DFT results

[r2SCAN+rVV10] Co(0001) (clean surface), reaction MoO2Cl2 → MoOCl2* + O* at a full inhibitor layer of butanethiol (bound by BuSH → C4H9S* + ½ H2; 6.1 per nm²), 1.47 nm² periodic slab model (remark: the inhibitors move aside, over an unknown barrier): Bader charge on the reacting Co atom in the transition state = 0.38 e, Bader charge on the reacting Mo atom in the transition state = 1.55 e, Bader charge on the reacting O atom in the transition state = -1.07 e